First-principles data

Task: estimate the r2SCAN+rVV10 result for bis(acetylacetonato)dioxomolybdenum adsorbed on clean (110) facet of Mo (surface cell area 1.54 nm²) (remark: the adsorbed molecule has a nearly broken bond).
Answer: energy change on adsorption of the intact molecule (negative if bound) -6.31 eV

Task: estimate the r2SCAN on HSE06 geometries result for a N–Al defect pair (N_O–Al_Si) in low quartz (silica) (charge +1, spin 1/2, about C1 symmetry, nucleus: O with 1 N at 1.34 Å and 1 Si at 1.73 Å, 1.34 Å from the atom with the most spin).
Answer: eQV_zz/h at the ¹⁷O nucleus -13.2 MHz and spin density integrated over the atom's Voronoi cell 0.262 electrons

Q: What does r2SCAN-D4//ωB97X-D3(BJ) give for the gas-phase reaction e + SiF2(NiPr2) → NiPr2⁺ + SiF2⁻ + e (ion-pair formation, rearranged cation) (remark: not checked against measurements)?
A: The thermochemical threshold at 0 K is 6.87 eV.

Task: estimate the B2GP-PLYP-D3(BJ)//ωB97X-D3(BJ) result for gaseous TaF3(NH2) (name: amidotrifluorotantalum) (remark: not checked against measurements).
Answer: IE_v 7.84 eV, adiabatic ionization energy 6.72 eV, vertical electron affinity 0.40 eV, EA_adiab 1.46 eV and first VDE of the corresponding monoanion 1.84 eV